DFT results

compound & system & theory & remark & Bader charge of the reacting Si atom at the transition state [e] & Bader charge of the reacting Cl atom at the transition state [e] & Bader charge of the reacting F atom at the transition state [e] & Bader charge of the reacting O atom at the transition state [e] \\
\hline
β-Si3N4(0001) with 6.0 Cl and 6.0 NH per nm² & etch step (*N)2(*NH)SiCl + HF(g) + H2O(g) → (*N)2(*NH)SiF + HCl(g) + H2O(g) (HF replacing Cl, with H2O as the proton's relay), 1.50 nm² cell & r2SCAN+rVV10 & charges from the smooth valence density & 3.04 & -0.70 & -0.84 & -1.30 \\